Computed values

gaseous Pd(acac)2⁺, doublet, cation of: bis(acetylacetonato)palladium by ωB97X-D3(BJ) → shortest central atom–ligand distance d(Pd–O) 1.934 Å, longest center-to-ligand Pd–O distance 2.030 Å, smallest ∠(O–Pd–O) 87 °, largest O–Pd–O bond angle 178 °
gaseous Pd(OAc)2⁻, doublet, anion of: bis(acetato)palladium by ωB97X-D3(BJ) → shortest central atom–ligand distance d(Pd–O) 2.302 Å, longest center-to-ligand Pd–O distance 2.317 Å, smallest ∠(O–Pd–O) 57 °, largest O–Pd–O bond angle 180 °
gaseous Pd(OAc)⁻, singlet, rearranged, anion of: (acetato)palladium by ωB97X-D3(BJ) → shortest Pd–O interatomic distance 2.157 Å